rev-vdW-DF2//r2SCAN+rVV10 run on amorphous SiO2 with 4.1 OH per nm², tricarbonyl(2,3-dimethylbutadiene)ruthenium adsorbed on a full inhibitor layer of butylphosphonic acid (bound by BuPO3H2 + OH* → PC4H10O3* + H2O; 3.4 per nm²), less one molecule per cell,, 1.45 nm² cell (remark: not checked against measurements; one patch of a glass that a learned potential made; the slab has a lower form) finished: molecular adsorption energy (negative if bound) = -0.73 eV